Simulation summary

Sn in Si(001) under +1.5% strain exposed to Sb at Δμ_Sb = −0.48 eV by VASP (PBE) -> surface energy 0.776 J/m², clearing potential -0.954 eV, mean surface stress -0.0677 N/m, distance to a phase boundary 0.42 eV